{"compound": "monoclinic CuMnV4O12", "space_group": "C2", "method": "r²SCAN+U", "electron effective mass [electron masses]": 4.80}
{"compound": "triclinic C20H10ClFN2O", "space_group": "P-1", "method": "r²SCAN+rVV10", "electron effective mass [electron masses]": 8.20}